## Mg2HgS3 (Fdd2), Sb dopant on a Hg site, 1/4 substitution
PBEsol results
substitution energy: 1.58 eV

## CaMgCu (Pbcm), (100) slab, 11.4 Å thick film
r2SCAN results
surface formation energy: 0.67 J/m²